DFT results

With r²SCAN, we obtain for Y₂CoNiSi₄ (#38) a ⟨ε2^inter⟩ (800–2500 nm) of 23.
With r²SCAN, we obtain for Mg₂Cu₂Au₃ (#65) a ⟨ε2^inter⟩ (800–2500 nm) of 25.
With r²SCAN, we obtain for Y₃RhGe₃ (#12) a ⟨ε2^inter⟩ (800–2500 nm) of 28.
Calculations on Au8Zn2Ga (C2/m) with r²SCAN yield a ⟨ε2^inter⟩ (800–2500 nm) of 46.
Calculations on Sr2AgSi2 (C2/m) with r²SCAN yield a ⟨ε2^inter⟩ (800–2500 nm) of 11.
Calculations on Ba₂Cu₃InGe₄ (#115) with r²SCAN yield a ⟨ε2^inter⟩ (800–2500 nm) of 22.
Calculations on NiPS (#14) with r²SCAN yield a ⟨ε2^inter⟩ (800–2500 nm) of 18.
Calculations on Ba₂AgZn₃Bi₄ (#115) with r²SCAN+rVV10 yield a ⟨ε2^inter⟩ (800–2500 nm) of 13.
Calculations on Y₃IrPt₂Sn₃ (#189) with r²SCAN yield a ⟨ε2^inter⟩ (800–2500 nm) of 12.
Calculations on Ba₂ZnGa₃Al₄ (#115) with r²SCAN yield a ⟨ε2^inter⟩ (800–2500 nm) of 29.
Calculations on Sr3Ga2Sn4 (C2/m) with r²SCAN yield a ⟨ε2^inter⟩ (800–2500 nm) of 20.
With r²SCAN, we obtain for Pd₆AgAu₂ (#12) a ⟨ε2^inter⟩ (800–2500 nm) of 43.
With r²SCAN, we obtain for VAgAl (P4/nmm) a ⟨ε2^inter⟩ (800–2500 nm) of 24.
Calculations on Sc₄Ru₅Sn (#123) with r²SCAN yield a ⟨ε2^inter⟩ (800–2500 nm) of 18.
Calculations on TiGeSi (#15) with r²SCAN yield a ⟨ε2^inter⟩ (800–2500 nm) of 26.
Calculations on TaRuRh₂ (#123) with r²SCAN yield a ⟨ε2^inter⟩ (800–2500 nm) of 35.
With r²SCAN, we obtain for VFeCoNi (#47) a ⟨ε2^inter⟩ (800–2500 nm) of 35.
With r²SCAN, we obtain for Pt₉SnSb₂ (#10) a ⟨ε2^inter⟩ (800–2500 nm) of 27.
With r²SCAN, we obtain for ZrMoN (#129) a ⟨ε2^inter⟩ (800–2500 nm) of 17.
With r²SCAN, we obtain for NbV₅Rh₂ (#115) a ⟨ε2^inter⟩ (800–2500 nm) of 71.
Calculations on Pt₆Cu₅Al (#65) with r²SCAN yield a ⟨ε2^inter⟩ (800–2500 nm) of 32.
With r²SCAN, we obtain for CaCuSi₂ (#63) a ⟨ε2^inter⟩ (800–2500 nm) of 14.
With r²SCAN, we obtain for ZrMn₂Al₅ (#139) a ⟨ε2^inter⟩ (800–2500 nm) of 33.
With r²SCAN, we obtain for Ti₂PdCu₃Al₂ (#115) a ⟨ε2^inter⟩ (800–2500 nm) of 29.